## ilmenite cadmium metastannate, Ge substitutional on O (GeO), 1 out of 24
HSE06 results
calculated widest DOS gap near the Fermi level E_F: 1.965 eV
calculated energy gap between occupied and unoccupied states: 0.557 eV
experiment: undoped CdSnO3 (ilmenite, R-3): band gap 3.07 eV

## Ca5VO6 (C2/m), N substituting for O (site 1 of 2), 1 in 24
HISS results
remark: not the ground state
calculated widest DOS gap near the Fermi level E_F: 3.522 eV
calculated energy gap between occupied and unoccupied states: 3.522 eV
net spin magnetisation per cell: 11 μB
max. atomic spin moment m_s: 2.499 μB

## disodium tetraselenide (I-42d, No. 122)
HSE06 results
calculated widest DOS gap near the Fermi level E_F: 2.133 eV
calculated energy gap between occupied and unoccupied states: 2.133 eV

## Mg3Zn4S2Se5 (R3m, No. 160), neutral Mg vacancy (VMg) (next to 3 S and 1 Se), supercell size: 42 atoms
r²SCAN results
remark: doubtful: the moment doesn't fit the electron count, so bands are partly filled on this k-mesh
calculated widest DOS gap near the Fermi level E_F: 2.153 eV
calculated energy gap between occupied and unoccupied states: 0.000 eV

## Sn4SSe7, Bi substituting for Se (site 7 of 7) in a sheet, 1 in 21
HSE06 results
calculated widest DOS gap near the Fermi level E_F: 0.482 eV
calculated energy gap between occupied and unoccupied states: 0.000 eV

## Sr3GeN3 (R-3, No. 148), neutral interstitial F (F_{i}), supercell size: 28 atoms
optB88-vdW results
calculated widest DOS gap near the Fermi level E_F: 0.717 eV
calculated energy gap between occupied and unoccupied states: 0.000 eV

## BaSrBiAt (R3m), neutral Sr vacancy, 28-atom cell
DSH results
remark: doubtful
calculated widest DOS gap near the Fermi level E_F: 1.064 eV

## CdZnIn4O8 (R3m, No. 160), neutral In vacancy (VIn) (4-fold site), supercell size: 28 atoms
HSE06 results
remark: doubtful
calculated widest DOS gap near the Fermi level E_F: 1.448 eV

## SrBiO3 (C2/c)
rev-vdW-DF2 results
calculated widest DOS gap near the Fermi level E_F: 0.758 eV
calculated energy gap between occupied and unoccupied states: 0.758 eV

## SrCu2O2 (I4_1/amd, No. 141), Se substitutional on O (SeO), 1 out of 20
RS-DDH results
calculated widest DOS gap near the Fermi level E_F: 3.335 eV
calculated energy gap between occupied and unoccupied states: 3.335 eV
experiment: SrCu2O2 (I41/amd): band gap 3.2 eV (p-type)

## Zn3BPO7 (Cm), Cd substituting for Zn (site 1 of 3), 1 in 12
HSE06 results
calculated widest DOS gap near the Fermi level E_F: 5.084 eV
calculated energy gap between occupied and unoccupied states: 5.084 eV

## YBiO2F2 (P-4m2, No. 115)
DD-RSH-CAM results
calculated widest DOS gap near the Fermi level E_F: 4.099 eV
calculated energy gap between occupied and unoccupied states: 4.099 eV

## Na3InSb2 (P2_1/c, No. 14), Ge substitutional on Sb (GeSb) (site 3 of 4), 1 out of 16
PBEsol results
remark: doubtful
calculated widest DOS gap near the Fermi level E_F: 0.318 eV

## ZrTiS4, Hf substitutional on Zr (HfZr) in a sheet, 1 out of 6
HSE12s results
calculated widest DOS gap near the Fermi level E_F: 1.382 eV
calculated energy gap between occupied and unoccupied states: 1.382 eV

## Rb4IrO4 (C2/m, No. 12), neutral native O interstitial (O_{i}), supercell size: 36 atoms
HSE06 results
remark: doubtful
calculated widest DOS gap near the Fermi level E_F: 1.566 eV

## KLa2TaO6 (C2/m), F substituting for O (site 1 of 4), 1 in 24
r²SCAN0 results
calculated widest DOS gap near the Fermi level E_F: 4.214 eV
calculated energy gap between occupied and unoccupied states: 1.981 eV
net spin magnetisation per cell: 1 μB
max. atomic spin moment m_s: 0.050 μB